Relaxed structures from a DFT study of Cu substituting for Mo at the coincidence interface of tetragonal MoSi2(110) with Ta-terminated WC-type TaN(0001)

They can include metastable forms and reference structures, such as a clean host or a free molecule. Learned potentials proposed many of the starting structures, and made any amorphous part.

A slab (CuMo23N27Si48Ta36), relaxed in r2SCAN with the first 30 atoms held:
135
Lattice="9.0347 0 0 4.4959 7.8367 0 0 0 35.28" pbc="T T F"
N 6.079 0.051 13.647
N 7.564 2.652 13.641
N 10.568 2.676 13.634
N 3.025 5.264 13.631
N 9.002 5.301 13.569
N 3.051 0.059 13.673
N 9.061 0.054 13.688
N 4.552 2.669 13.652
N 6.036 5.262 13.674
Ta 7.537 4.374 15.035
Ta 10.449 4.485 14.988
Ta 9.072 7.039 15.046
Ta 9.118 1.787 15.095
Ta 3.07 1.867 15.096
Ta 4.491 4.326 15.123
Ta 12.073 6.965 15.097
Ta 6.097 1.79 15.19
Ta 6.049 6.993 15.201
Si 8.618 5.545 17.257
Si 1.763 1.58 17.391
Si 4.114 2.877 17.381
Si 8.509 3.006 17.367
Si 4.082 5.661 17.393
Si 10.723 6.897 17.359
Mo 4.014 0.326 17.503
Mo 8.524 0.362 17.492
Mo 10.94 4.186 17.479
Mo 6.291 4.3 17.481
Si 6.278 1.62 17.712
Si 6.337 6.859 17.71
Ta 3.038 1.795 6.507
Ta 6.049 1.796 6.507
Ta 9.061 1.794 6.506
Ta 4.537 4.408 6.508
Ta 7.546 4.408 6.503
Ta 10.56 4.407 6.5
Ta 6.034 7.02 6.509
Ta 9.046 7.021 6.503
Ta 12.059 7.021 6.506
N 0.032 0.053 7.975
N 3.039 0.054 7.974
N 6.055 0.055 7.972
N 1.529 2.664 7.97
N 4.541 2.666 7.975
N 7.552 2.664 7.971
N 3.03 5.279 7.97
N 6.037 5.28 7.974
N 9.05 5.279 7.965
Ta 10.559 4.407 9.349
Ta 3.037 1.795 9.363
Ta 6.049 1.794 9.364
Ta 9.06 1.794 9.361
Ta 4.536 4.407 9.363
Ta 7.545 4.407 9.353
Ta 6.033 7.02 9.369
Ta 9.045 7.021 9.354
Ta 12.058 7.02 9.361
N 0.035 0.051 10.811
N 3.035 0.054 10.807
N 6.056 0.059 10.803
N 1.53 2.662 10.796
N 4.545 2.662 10.812
N 7.548 2.659 10.801
N 3.031 5.279 10.796
N 6.034 5.284 10.806
N 9.047 5.28 10.782
Ta 3.037 1.793 12.238
Ta 6.056 1.792 12.248
Ta 9.066 1.792 12.231
Ta 4.535 4.407 12.24
Ta 7.538 4.409 12.209
Ta 10.551 4.409 12.199
Ta 9.04 7.026 12.212
Ta 12.061 7.015 12.232
Ta 6.034 7.02 12.259
Si 0.651 0.994 19.72
Mo 2.922 2.288 19.729
Mo 7.447 2.315 19.736
Si 5.178 3.615 19.721
Si 9.713 3.608 19.679
Si 2.913 4.903 19.702
Si 7.436 4.912 19.714
Mo 5.154 6.217 19.749
Mo 9.693 6.207 19.703
Si 11.935 7.523 19.726
Si 5.151 0.974 19.79
Si 7.446 7.532 19.792
Mo 4.058 0.331 22.005
Mo 8.567 0.341 21.993
Si 1.802 1.658 21.98
Si 6.327 1.657 22.008
Si 4.031 2.948 21.982
Si 8.561 2.951 22.005
Mo 6.306 4.26 21.992
Mo 10.818 4.262 21.984
Si 4.044 5.568 22.012
Si 8.575 5.565 21.995
Si 6.278 6.86 22.011
Si 10.799 6.855 21.99
Si 0.647 0.983 24.25
Mo 2.92 2.297 24.233
Si 5.192 3.615 24.25
Si 5.177 0.987 24.268
Mo 7.438 2.3 24.259
Si 9.702 3.612 24.26
Si 2.901 4.906 24.261
Si 7.419 4.904 24.27
Mo 5.166 6.216 24.261
Mo 9.685 6.217 24.269
Si 7.43 7.525 24.269
Si 11.95 7.529 24.271
Mo 4.045 0.355 26.51
Mo 8.595 0.354 26.524
Si 1.797 1.649 26.456
Si 4.042 2.949 26.456
Mo 6.278 4.244 26.523
Mo 10.829 4.242 26.508
Si 6.326 1.651 26.559
Si 8.549 2.947 26.558
Si 4.051 5.574 26.558
Si 8.574 5.573 26.557
Si 6.282 6.859 26.56
Si 10.796 6.86 26.557
Cu 2.919 2.299 28.474
Mo 7.436 2.299 28.699
Mo 5.167 6.217 28.699
Mo 9.685 6.217 28.686
Si 0.637 0.977 28.82
Si 5.175 0.953 28.807
Si 5.201 3.621 28.819
Si 9.7 3.644 28.805
Si 2.874 4.923 28.805
Si 7.396 4.892 28.836
Si 7.46 7.511 28.807
Si 11.973 7.543 28.836
